Ba$_{2}$CuO$_{2}$F (R$\bar{3}$m, No. 166), Ni$_{\mathrm{Cu}}$ defect, on 1 of 7 sublattice sites; DFT-r2SCAN; net spin magnetisation per cell: 1 μB; highest spin moment of any atom: 0.832 μB
ZnTe (P6$_{4}$22, No. 181), Ti$_{\mathrm{Zn}}$ defect, on 1 of 12 sublattice sites; PBEsol+U (remark: doubtful: the run may have ended in a false, metastable or unconverged electronic or spin state); net spin magnetisation per cell: 0.192 μB; highest spin moment of any atom: 0.230 μB
GaAl$_{3}$As$_{4}$ (I$\bar{4}$2m, No. 121), neutral V$_{\mathrm{As}}$ defect, simulation box of 32 atoms; TM (remark: doubtful: the moment doesn't fit the electron count, so bands are partly filled on this k-mesh); net spin magnetisation per cell: 0.698 μB; highest spin moment of any atom: 0.091 μB
trigonal CsFeMo2O8 (P-3, no. 147), neutral point defect Li_i, 36-atom cell; r²SCAN+rVV10 (remark: not the ground state); net spin magnetisation per cell: 14 μB; highest spin moment of any atom: 3.974 μB
layered perovskite K$_{2}$ZnF$_{4}$, O$_{\mathrm{F}}$ defect (6-fold site), on 1 of 20 sublattice sites; DFT-r2SCAN; net spin magnetisation per cell: 1 μB; highest spin moment of any atom: 0.829 μB
LaCrP$_{2}$O$_{8}$ (P$\bar{3}$, No. 147), Si$_{\mathrm{P}}$ defect, on 1 of 6 sublattice sites; DFT-PBEsol; net spin magnetisation per cell: 8 μB; highest spin moment of any atom: 2.192 μB
CaInGaF$_{6}$ (P312, No. 149), neutral H$_{\mathrm{i}}$ defect, simulation box of 27 atoms; DFT-r2SCAN; net spin magnetisation per cell: 1 μB; highest spin moment of any atom: 0.099 μB
Cd2Zn2SSe3 (Amm2), Bi substituting for Se (site 2 of 2), 1 in 12; DFT-r2SCAN; net spin magnetisation per cell: 1 μB; highest spin moment of any atom: 0.242 μB